DFT results

Crystal	Symmetry	Case	Theory	Remark	Result
Be (beryllium)	P63/mmc, No. 194	+3.6% shear strain between [0001] and [11-20]	HSE06	-	density of states N(E) averaged over approximately EF ± 0.2 eV 0.054 states/eV per atom
K4SiGeP4	I222, No. 23	-1% uniaxial strain along [001]	PBEsol	-	static dielectric constant ε0 10.8
Rb2Sb2STeSe2	P1	-	r²SCAN	-	mean high-frequency relative permittivity 5.607; direction-averaged n(0) 2.368
VSb2 (vanadium diantimonide)	I4/mcm, No. 140	-2% biaxial strain in the (110) plane	HSE06	-	lowest zone-centre optic mode frequency (negative when imaginary) 125.6 cm-1
Hf2Nb2CN3	Pmm2	-	PBEsol	-	V/N 11.1 Å3/atom
tetragonal lead titanate	-	+1.5% uniaxial strain along [110]	PBEsol on HSE06 bands + SOC	-	p-type carrier mobility at room temperature (orientational average) 68.05 cm²/(V s); hole mobility along the stress direction at room temperature 83.90 cm²/(V s); average hole mobility perpendicular to the stress at room temperature 60.12 cm²/(V s)
La2ScSnN	P4/mmm, No. 123	on the lattice of La2YSnN	TM	-	density of states N(E) averaged over approximately EF ± 0.2 eV 0.939 states/eV per atom
Ba2RuZnO6	Fm-3m, No. 225	+2% uniaxial strain along [111]	CHGNet 0.3.0 (machine-learned potential)	not the ground state	V/N 13.8 Å3/atom
TiMoRh3Co3	P-4m2, No. 115	-	r²SCAN-L	-	V/N 12.9 Å3/atom
Ge3C5	P1, No. 1	-	r²SCAN	-	V/N 11.7 Å3/atom
Cd3SnSe4	I-42m, No. 121	-	optPBE-vdW	-	V/N 32.4 Å3/atom
CuInBi	P63mc, No. 186	-	PET-OMAD-S (machine-learned potential)	-	V/N 23.2 Å3/atom